{"compound": "the gas-phase dissociation Ca(OH)⁺ → Ca + OH⁺", "method": "ωB97M-V//ωB97X-D3(BJ)", "remark": "not checked against measurements", "dissociation energy at 0 K [eV]": 11.52}